{"formula": "orthorhombic SiS₂", "sg": "Ibam", "case": "aluminum incorporated on the silicon sublattice", "xc": "r2SCAN+rVV10, against HSE06's band edges", "remark": "relaxed again to a volume 8% smaller than its try's", "acceptor level above the VBM [eV]": 0.89, "ionisation energy of the defect's deepest level with respect to the closer band edge [eV]": 0.89, "peak position of the acceptor luminescence band [eV]": 2.85, "classical energy barrier to non-radiative capture at the defect [eV]": 20.34}
{"formula": "SnB₄O₇", "sg": "Pmn2₁", "case": "nitrogen incorporated on the oxygen sublattice", "xc": "r2SCAN, against HSE06's band edges", "acceptor level above the VBM [eV]": 1.13, "depth of the deepest N level [eV]": 1.13}
{"formula": "Al5P3Te3", "sg": "Cc", "case": "V on Al's site", "xc": "r2SCAN, against HSE06's band edges", "acceptor level above the VBM [eV]": 1.03, "ionisation energy of the defect's deepest level with respect to the closer band edge [eV]": 0.25}
{"formula": "AgAu₂Sc₂InO₆", "sg": "C2/m", "case": "silver-site vacancy", "xc": "a hydrogen-like model (on r2SCAN's band mass)", "remark": "a hydrogen-like estimate", "acceptor level above the VBM [eV]": 0.12, "ionisation energy of the defect's deepest level with respect to the closer band edge [eV]": 0.12}
{"formula": "Cs₂Mg₂CdS₄", "sg": "Ibam", "case": "silver incorporated on the cadmium sublattice", "xc": "r2SCAN+rVV10, against HSE06's band edges", "acceptor level above the VBM [eV]": 1.56, "ionisation energy of the defect's deepest level with respect to the closer band edge [eV]": 1.56, "peak position of the acceptor luminescence band [eV]": 1.79, "classical energy barrier to non-radiative capture at the defect [eV]": 1.54}
{"formula": "TlDy₄In₃Se₈", "sg": "R-3m", "case": "hydrogen in an interstitial position", "xc": "a hydrogen-like model (on r2SCAN+rVV10's band mass)", "remark": "a hydrogen-like estimate; 4f levels left out", "acceptor level above the VBM [eV]": 0.00, "ionisation energy of the defect's deepest level with respect to the closer band edge [eV]": 0.00}
{"formula": "Mg₂CdTeSe₂", "sg": "Cmc2₁", "case": "silver incorporated on the cadmium sublattice", "xc": "r2SCAN+rVV10, against HSE06's band edges", "acceptor level above the VBM [eV]": 1.15, "classical energy barrier to non-radiative capture at the defect [eV]": 1.53, "peak position of the acceptor luminescence band [eV]": 1.36}
{"formula": "Be₄Se₃S", "sg": "P-43m", "case": "arsenic incorporated on the selenium sublattice", "xc": "r2SCAN, against HSE06's band edges", "acceptor level above the VBM [eV]": 1.39, "ionisation energy of the defect's deepest level with respect to the closer band edge [eV]": 1.39, "peak position of the acceptor luminescence band [eV]": 1.67, "classical energy barrier to non-radiative capture at the defect [eV]": 1.73}
{"formula": "Cd₂Zn₂PSe₂Br", "sg": "Pc", "case": "lithium incorporated on the zinc sublattice", "xc": "r2SCAN+rVV10, against HSE06's band edges", "acceptor level above the VBM [eV]": 0.88, "ionisation energy of the defect's deepest level with respect to the closer band edge [eV]": 0.88}
{"formula": "K2Ba10Sb(BO3)6I", "sg": "I4/mcm", "case": "interstitial H", "xc": "a hydrogen-like model (on r2SCAN's band mass)", "remark": "a hydrogen-like estimate", "acceptor level above the VBM [eV]": 0.06, "ionisation energy of the defect's deepest level with respect to the closer band edge [eV]": 0.06}
{"formula": "Zn₂BeS₃", "sg": "Cmc2₁", "case": "phosphorus incorporated on the sulfur sublattice", "xc": "r2SCAN, against HSE06's band edges", "acceptor level above the VBM [eV]": 1.07, "ionisation energy of the defect's deepest level with respect to the closer band edge [eV]": 1.07, "peak position of the acceptor luminescence band [eV]": 2.78, "classical energy barrier to non-radiative capture at the defect [eV]": 4.49}
{"formula": "HgBe₂Te₃", "sg": "Pmn2₁", "case": "arsenic incorporated on the tellurium sublattice", "xc": "a hydrogen-like model (on r2SCAN+rVV10's band mass)", "remark": "a hydrogen-like estimate", "acceptor level above the VBM [eV]": 0.04, "ionisation energy of the defect's deepest level with respect to the closer band edge [eV]": 0.04}
{"formula": "CuZnAl2Si3BN8", "sg": "Pc", "case": "Fe on Al's site", "xc": "r2SCAN, against HSE06's band edges", "acceptor level above the VBM [eV]": 1.92, "ionisation energy of the defect's deepest level with respect to the closer band edge [eV]": 1.92}
{"formula": "Sc2(CO3)3", "sg": "R-3c", "case": "B on C's site", "xc": "r2SCAN, against HSE06's band edges", "acceptor level above the VBM [eV]": 1.81, "ionisation energy of the defect's deepest level with respect to the closer band edge [eV]": 1.81}
{"formula": "Be₂SeS", "sg": "Pna2₁", "case": "phosphorus incorporated on the sulfur sublattice", "xc": "r2SCAN, against HSE06's band edges", "acceptor level above the VBM [eV]": 1.16, "ionisation energy of the defect's deepest level with respect to the closer band edge [eV]": 1.16, "peak position of the acceptor luminescence band [eV]": 2.76, "classical energy barrier to non-radiative capture at the defect [eV]": 4.57}
{"formula": "La₂GaAlO₆", "sg": "R-3", "case": "calcium incorporated on the lanthanum sublattice", "xc": "r2SCAN, against HSE06's band edges", "acceptor level above the VBM [eV]": 0.70, "ionisation energy of the defect's deepest level with respect to the closer band edge [eV]": 0.70}
{"formula": "Al₂PBr₃", "sg": "I-42d", "case": "silicon incorporated on the phosphorus sublattice", "xc": "r2SCAN, against HSE06's band edges", "acceptor level above the VBM [eV]": 1.61, "ionisation energy of the defect's deepest level with respect to the closer band edge [eV]": 1.61, "defect luminescence band maximum [eV]": 1.66, "classical energy barrier to non-radiative capture at the defect [eV]": 1.11}
{"formula": "Mg₂Al₂Te₂S₃", "sg": "P-3m1", "case": "lithium incorporated on the magnesium sublattice", "xc": "r2SCAN+rVV10, against HSE06's band edges", "acceptor level above the VBM [eV]": 0.46, "ionisation energy of the defect's deepest level with respect to the closer band edge [eV]": 0.46, "peak position of the acceptor luminescence band [eV]": 1.84, "classical energy barrier to non-radiative capture at the defect [eV]": 1.28}
{"formula": "AgAlO₂", "sg": "Pna2₁", "case": "beryllium incorporated on the aluminum sublattice", "xc": "r2SCAN, against HSE06's band edges", "acceptor level above the VBM [eV]": 1.20, "ionisation energy of the defect's deepest level with respect to the closer band edge [eV]": 1.19}
{"formula": "K2PdSi5S12", "sg": "P4/n", "case": "P on S's site", "xc": "r2SCAN, against HSE06's band edges", "acceptor level above the VBM [eV]": 0.66, "ionisation energy of the defect's deepest level with respect to the closer band edge [eV]": 0.66, "classical energy barrier to non-radiative capture at the defect [eV]": 1.71}
{"formula": "Mg₃CdO₄", "sg": "I4/mmm", "case": "fluorine in an interstitial position", "xc": "r2SCAN, against HSE06's band edges", "acceptor level above the VBM [eV]": 0.98, "ionisation energy of the defect's deepest level with respect to the closer band edge [eV]": 0.98}
{"formula": "ZnBe₂SeS₂", "sg": "Cmc2₁", "case": "phosphorus incorporated on the sulfur sublattice", "xc": "r2SCAN, against HSE06's band edges", "acceptor level above the VBM [eV]": 1.03, "ionisation energy of the defect's deepest level with respect to the closer band edge [eV]": 1.03, "peak position of the acceptor luminescence band [eV]": 2.68, "classical energy barrier to non-radiative capture at the defect [eV]": 4.53}
{"formula": "InGa2Te3", "sg": "C2/m", "case": "Cd on In's site", "xc": "a hydrogen-like model (on r2SCAN+rVV10's band mass)", "remark": "a hydrogen-like estimate", "acceptor level above the VBM [eV]": 0.17, "ionisation energy of the defect's deepest level with respect to the closer band edge [eV]": 0.17}
{"formula": "Li₂Cd₁₃Sn₂Te₁₆", "sg": "P-42m", "case": "hydrogen in an interstitial position", "xc": "r2SCAN+rVV10, against HSE06's band edges", "acceptor level above the VBM [eV]": 0.13, "ionisation energy of the defect's deepest level with respect to the closer band edge [eV]": 0.13, "formation energy of H_i⁺ at the VBM [eV]": 1.23}